Crystal, Symmetry, Theory, Density of states within about 0.4 eV of the Fermi level [states/eV per atom]
Ti2Mo9Cu, C2/m, DFT (PBEsol), 0.736